C₁₄H₁₄N₂O₄Zn (P1̄) by r2SCAN + SOC -> valence-band spin splitting 0.00 meV, α (VB spin splitting) 0.00 eV Å, conduction-electron spin splitting 0.00 meV, conduction-band spin-splitting coefficient α 0.00 eV Å
Tl4Sn5S12 (P-1) by r2SCAN + SOC -> valence-band spin splitting 0.00 meV, α (VB spin splitting) 0.00 eV Å, conduction-electron spin splitting 0.00 meV, conduction-band spin-splitting coefficient α 0.00 eV Å
C12H32S2Si4 (P-1) by r2SCAN + SOC -> valence-band spin splitting 0.00 meV, α (VB spin splitting) 0.00 eV Å, conduction-electron spin splitting 0.00 meV, conduction-band spin-splitting coefficient α 0.00 eV Å
BiAlS₃ (Ama2) by r2SCAN + SOC -> valence-band spin splitting 17 meV, conduction-electron spin splitting 32 meV, conduction-band spin-splitting coefficient α 0.48 eV Å
Ba₂HfP₂N₆ (R3̄m) by r2SCAN + SOC -> valence-band spin splitting 0.00 meV, α (VB spin splitting) 0.00 eV Å, conduction-electron spin splitting 0.00 meV, conduction-band spin-splitting coefficient α 0.00 eV Å
KSr(CO3)F (P-6m2) by r2SCAN + SOC -> valence-band spin splitting 0.00 meV, conduction-electron spin splitting 0.00 meV
Li₆UO₆ (R3̄m) by r2SCAN + SOC -> valence-band spin splitting 0.00 meV, α (VB spin splitting) 0.00 eV Å, conduction-electron spin splitting 0.00 meV, conduction-band spin-splitting coefficient α 0.00 eV Å
K₂UHfN₄ (P2/m) by r2SCAN + SOC -> valence-band spin splitting 0.00 meV, α (VB spin splitting) 0.00 eV Å, conduction-electron spin splitting 0.00 meV, conduction-band spin-splitting coefficient α 0.00 eV Å
CsHf2(AsO4)3 (R-3c) by r2SCAN + SOC -> valence-band spin splitting 0.00 meV, α (VB spin splitting) 0.00 eV Å, conduction-electron spin splitting 0.00 meV, conduction-band spin-splitting coefficient α 0.00 eV Å
K2LaAcTe4 (P2/m) by r2SCAN + SOC -> valence-band spin splitting 0.00 meV, α (VB spin splitting) 0.00 eV Å, conduction-electron spin splitting 0.00 meV, conduction-band spin-splitting coefficient α 0.00 eV Å
RbGaCl₄ (Pnma) by r2SCAN + SOC -> valence-band spin splitting 0.00 meV, α (VB spin splitting) 0.00 eV Å, conduction-electron spin splitting 0.00 meV, conduction-band spin-splitting coefficient α 0.00 eV Å
C₁₁H₁₂N₂O₃S (P1̄) by r2SCAN + SOC -> valence-band spin splitting 0.00 meV, α (VB spin splitting) 0.00 eV Å, conduction-electron spin splitting 0.00 meV, conduction-band spin-splitting coefficient α 0.00 eV Å
TlLa₃O₆ (Cmc2₁) by r2SCAN + SOC -> valence-band spin splitting 60 meV, conduction-electron spin splitting 0.00 meV
AlS (Pnnm) by r2SCAN + SOC -> valence-band spin splitting 0.00 meV, α (VB spin splitting) 0.00 eV Å, conduction-electron spin splitting 0.00 meV, conduction-band spin-splitting coefficient α 0.00 eV Å
C₉H₉Cl₃ (P1̄) by r2SCAN + SOC -> valence-band spin splitting 0.00 meV, α (VB spin splitting) 0.00 eV Å, conduction-electron spin splitting 0.00 meV, conduction-band spin-splitting coefficient α 0.00 eV Å
cubic N₂O₄ (Im3̄) by r2SCAN + SOC -> valence-band spin splitting 0.00 meV, α (VB spin splitting) 0.00 eV Å, CB split-off energy 0.005 eV, conduction-electron spin splitting 0.00 meV, conduction-band spin-splitting coefficient α 0.00 eV Å
La₂ZrO₅ (Pnma) by r2SCAN + SOC -> valence-band spin splitting 0.00 meV, α (VB spin splitting) 0.00 eV Å, conduction-electron spin splitting 0.00 meV, conduction-band spin-splitting coefficient α 0.00 eV Å
LiGaF₄ (Cmmm) by r2SCAN + SOC -> valence-band spin splitting 0.00 meV, α (VB spin splitting) 0.00 eV Å, conduction-electron spin splitting 0.00 meV, conduction-band spin-splitting coefficient α 0.00 eV Å
K₂Y₄Sn₂S₁₁ (P4/ncc) by r2SCAN + SOC -> valence-band spin splitting 0.00 meV, α (VB spin splitting) 0.00 eV Å, conduction-electron spin splitting 0.00 meV, conduction-band spin-splitting coefficient α 0.00 eV Å
CsLaCdTe₃ (Cmcm) by r2SCAN + SOC -> valence-band spin splitting 0.00 meV, α (VB spin splitting) 0.00 eV Å, conduction-electron spin splitting 0.00 meV, conduction-band spin-splitting coefficient α 0.00 eV Å
Tl₅Br₂Cl₃ (C2/m) by r2SCAN + SOC -> valence-band spin splitting 0.00 meV, α (VB spin splitting) 0.00 eV Å, conduction-electron spin splitting 0.00 meV, conduction-band spin-splitting coefficient α 0.00 eV Å
Ag₂PbCl₄ (C2/m) by r2SCAN + SOC -> valence-band spin splitting 0.00 meV, α (VB spin splitting) 0.00 eV Å, conduction-electron spin splitting 0.00 meV, conduction-band spin-splitting coefficient α 0.00 eV Å
Na₂TlLaBr₆ (R3) by r2SCAN + SOC -> valence-band spin splitting 11 meV, α (VB spin splitting) 0.09 eV Å, conduction-electron spin splitting 27 meV, conduction-band spin-splitting coefficient α 0.12 eV Å
Sr₃ScAs₃ (Pnma) by r2SCAN + SOC -> valence-band spin splitting 0.00 meV, α (VB spin splitting) 0.00 eV Å, conduction-electron spin splitting 0.00 meV, conduction-band spin-splitting coefficient α 0.00 eV Å
Ag2PbSeS (I4cm) by r2SCAN + SOC -> valence-band spin splitting 20 meV, α (VB spin splitting) 0.68 eV Å, conduction-electron spin splitting 150 meV, conduction-band spin-splitting coefficient α 2.1 eV Å
KZnAuSe₂ (Cmme) by r2SCAN + SOC -> valence-band spin splitting 0.00 meV, α (VB spin splitting) 0.00 eV Å, conduction-electron spin splitting 0.00 meV, conduction-band spin-splitting coefficient α 0.00 eV Å
LaSbO₄ (P2₁/c) by r2SCAN + SOC -> valence-band spin splitting 0.00 meV, α (VB spin splitting) 0.00 eV Å, conduction-electron spin splitting 0.00 meV, conduction-band spin-splitting coefficient α 0.00 eV Å
K2BiAuCl6 (P1) by r2SCAN + SOC -> valence-band spin splitting 92 meV, conduction-electron spin splitting 50 meV, conduction-band spin-splitting coefficient α 0.24 eV Å
Sr₃La₄O₉ (Cc) by r2SCAN + SOC -> valence-band spin splitting 0.00 meV, conduction-electron spin splitting 0.00 meV
C₈H₉FN₆O (P1̄) by r2SCAN + SOC -> valence-band spin splitting 0.00 meV, α (VB spin splitting) 0.00 eV Å, conduction-electron spin splitting 0.00 meV, conduction-band spin-splitting coefficient α 0.00 eV Å
RbTlBe2F8 (C2/m) by r2SCAN + SOC -> valence-band spin splitting 0.00 meV, α (VB spin splitting) 0.00 eV Å, conduction-electron spin splitting 0.00 meV, conduction-band spin-splitting coefficient α 0.00 eV Å
C₁₁H₁₄AuCl₄NOS (P1̄) by r2SCAN + SOC -> valence-band spin splitting 0.00 meV, α (VB spin splitting) 0.00 eV Å, conduction-electron spin splitting 0.00 meV, conduction-band spin-splitting coefficient α 0.00 eV Å